Calculated properties

La3NTeSe (P21/m, monoclinic), (0 1 0)-oriented surface, t_film = 8.4 Å | HSE | work function 2.81 eV
SnSeTe (Pnma), (001) surface, 8.8 Å film | r²SCAN | work function 4.78 eV
NiSnBi, (11-20)-oriented slab, ~8 Å thick, indexed on the ordered crystal's axes, outermost Sn replaced by In | HSE | work function 4.44 eV
TaMoSi (Pnma, orthorhombic), (1 0 0)-oriented surface, t_film = 10.2 Å | r²SCAN | work function 3.51 eV
Sc4C2F3, substitutional boron impurity at the carbon site in a sheet, 1/8 substitution | LDA (remark: doubtful) | work function 4.36 eV
ErTiSi (P4/nmm, tetragonal), (1 0 0)-oriented surface, t_film = 4.0 Å | GGA-PBEsol | work function 3.16 eV
Y3Ag2Al (P-3m1), (10-10) surface, 8.7 Å film | TM | work function 3.08 eV
LuAgSn, (10-10)-oriented slab, roughly 8 Å in thickness, outermost Ag sites occupied by Li | HSE | work function 3.72 eV
W2MoCo3 (Pmm2, orthorhombic), (1 1 0)-oriented surface, t_film = 4.3 Å | AM05 | work function 4.37 eV
BaSc2S3 (P-3m1, trigonal), (11-20)-oriented surface, t_film = 9.5 Å | r2SCAN+SOC | work function 2.07 eV
Ti3Cu2Al4 (C2/m, monoclinic), (0 1 0)-oriented surface, t_film = 8.5 Å | HISS | work function 4.59 eV
V3Mo (Fm-3m, cubic), (1 1 0)-oriented surface, t_film = 8.5 Å | HSE | work function 4.80 eV